Within r²SCAN + one-dimensional multiphonon theory with HSE06 coupling, a Ge-vacancy complex (Ge_Si–v_Si) in silicon-I (net spin 1 μB at charge -1 and 0 μB at charge -2, in a metastable form at charge -1) (remark: one vibration describes it poorly; one charge would lose its carrier to a band; such values missed their lab check badly, and real capture can be far faster) is found to have a σ_n (direct multiphonon, 300 K, q = -1) of 6.6e-19 cm².

Ru on Zr's site in monoclinic ZrO2 (P21/c) (net spin 2 μB at charge 0 and 1 μB at charge -1) was studied in DD-r²SCAN + one-dimensional multiphonon theory with HSE06 coupling (remark: from an extrapolated curve; such values missed their lab check badly, and real capture can be far faster), where its σ_n (direct multiphonon, 300 K, q = 0) equals 3.1e-23 cm².